Simulation summary

Crystal, Symmetry, Case, Theory, Remark, Result
CrPd9Ag2, "P4/mmm, No. 123", "Cd-on-Pd substitution (Cd_Pd) (site 1 of 4), 1 in 18", DFT-LDA, not the ground state; doubtful, net spin magnetic moment per cell 5.634 Bohr magnetons
Ca2NI, "P63/mmc, No. 194", "La-on-Ca substitution (La_Ca), 1 in 16", AM05, doubtful, net spin magnetic moment per cell 0.327 Bohr magnetons; largest local magnetic moment (spin contribution) 0.070 Bohr magnetons
MgZn5O6, Pm, "Ag substituting for Zn (site 3 of 5), 1 in 10", r²SCAN+D3(BJ), -, net spin magnetic moment per cell 1 Bohr magnetons; largest local magnetic moment (spin contribution) 0.296 Bohr magnetons
SrBiO2Cl, "P21/m, No. 11", "neutral Cl vacancy (V_Cl), 30-atom cell", r²SCAN, -, net spin magnetic moment per cell 1 Bohr magnetons; largest local magnetic moment (spin contribution) 0.035 Bohr magnetons
nevskite (bismuth monoselenide), -, "Nb-on-Bi substitution (Nb_Bi) (site 1 of 3), 1 in 18", rVV10, "doubtful: the moment doesn't fit the electron count, so bands are partly filled on this k-mesh", net spin magnetic moment per cell 2.131 Bohr magnetons; largest local magnetic moment (spin contribution) 1.265 Bohr magnetons
LaHBr2, P63/mmc, "neutral H vacancy, 32-atom cell", PBEsol+D3(BJ), -, net spin magnetic moment per cell 1 Bohr magnetons; largest local magnetic moment (spin contribution) 0.246 Bohr magnetons
CaZrTeO6, "P312, No. 149", "H-on-O substitution (H_O), 1 in 18", GGA-PBEsol, -, net spin magnetic moment per cell 0.961 Bohr magnetons; largest local magnetic moment (spin contribution) 0.130 Bohr magnetons
orthorhombic ZnGeN2, Pna21, "W substituting for Zn, 1 in 8", mTASK, doubtful, net spin magnetic moment per cell 2 Bohr magnetons
In4Ga2P3As3, "P-4m2, No. 115", "neutral antisite In on the As sublattice (In_As) (next to 4 Ga), 24-atom cell", r²SCAN, doubtful, net spin magnetic moment per cell 0.224 Bohr magnetons; largest local magnetic moment (spin contribution) 0.038 Bohr magnetons
Mg3Cd3S4Te2, "P3m1, No. 156", "neutral Cd vacancy (V_Cd) (next to 1 S and 3 Te), 48-atom cell", PBEsol+D3(BJ), doubtful, net spin magnetic moment per cell 0.222 Bohr magnetons; largest local magnetic moment (spin contribution) 0.032 Bohr magnetons
GeSe2, I-42d, "Bi substituting for Se, 1 in 32", r²SCAN+rVV10, -, net spin magnetic moment per cell 1 Bohr magnetons; largest local magnetic moment (spin contribution) 0.333 Bohr magnetons
ecandrewsite (zinc metatitanate), -, "Rh-on-Ti substitution (Rh_Ti), 1 in 8", GGA-PBEsol, -, net spin magnetic moment per cell 0.999 Bohr magnetons; largest local magnetic moment (spin contribution) 0.528 Bohr magnetons
MgZn3O4, "Pmc21, No. 26", "N-on-O substitution (N_O) (site 3 of 4), 1 in 16", DFT-LDA, -, net spin magnetic moment per cell 1 Bohr magnetons; largest local magnetic moment (spin contribution) 0.615 Bohr magnetons
hexagonal lanthana, -, "Si-on-O substitution (Si_O) (6-fold site), 5.56% Si", PBEsol+SOC, -, net spin magnetic moment per cell 1.995 Bohr magnetons; largest local magnetic moment (spin contribution) 0.449 Bohr magnetons; highest atom-resolved orbital moment mL in absolute value 0.019 Bohr magnetons
KTaO3, Cmmm, "neutral Ta vacancy, 40-atom cell", TASK, -, net spin magnetic moment per cell 1.004 Bohr magnetons; largest local magnetic moment (spin contribution) 0.378 Bohr magnetons
CsVI3, "P63/mmc, No. 194", "neutral vanadium vacancy (Vac_V), 30-atom cell", r²SCAN, not the ground state, net spin magnetic moment per cell 13 Bohr magnetons; largest local magnetic moment (spin contribution) 2.648 Bohr magnetons
Sr2CaI6, -, "S-on-I substitution (S_I) (next to 2 Ca and 1 Sr) in a sheet, 1 in 18", r²SCAN, -, net spin magnetic moment per cell 1 Bohr magnetons; largest local magnetic moment (spin contribution) 0.608 Bohr magnetons
uranium oxysulfide (UOS), "P4/nmm, No. 129", "As-on-S substitution (As_S), 1 in 8", HSE, -, net spin magnetic moment per cell 15 Bohr magnetons; largest local magnetic moment (spin contribution) 1.694 Bohr magnetons
Cu2InAlS2Se2, "C2, No. 5", "neutral Al vacancy (V_Al), 32-atom cell", GGA-PBEsol, "doubtful: the moment doesn't fit the electron count, so bands are partly filled on this k-mesh", net spin magnetic moment per cell 0.517 Bohr magnetons; largest local magnetic moment (spin contribution) 0.035 Bohr magnetons
NbCo2, "Fd-3m, No. 227", "Ru-on-Nb substitution (Ru_Nb), 1 in 8", GGA-PBEsol, doubtful, net spin magnetic moment per cell 3.364 Bohr magnetons
indium arsenide (InAs), -, "Mn-on-In substitution (Mn_In), 25% Mn", r²SCAN+rVV10, -, net spin magnetic moment per cell 4 Bohr magnetons; largest local magnetic moment (spin contribution) 4.042 Bohr magnetons
Hf4S3Se5, "Pm, No. 6", "Bi-on-Se substitution (Bi_Se) (site 2 of 5), 1 in 10", r²SCAN, doubtful, net spin magnetic moment per cell 0.111 Bohr magnetons; largest local magnetic moment (spin contribution) 0.035 Bohr magnetons
Mo2S3Te, "Pmc21, No. 26", "neutral antisite Mo on the Te sublattice (Mo_Te), 24-atom cell", rVV10, -, net spin magnetic moment per cell 2 Bohr magnetons; largest local magnetic moment (spin contribution) 1.713 Bohr magnetons
Fr2ScTlBr6, "Fm-3m, No. 225", "neutral antisite Sc on the Br sublattice (Sc_Br), 30-atom cell", r²SCAN+D3(BJ)-ATM, -, net spin magnetic moment per cell 4 Bohr magnetons; largest local magnetic moment (spin contribution) 1.089 Bohr magnetons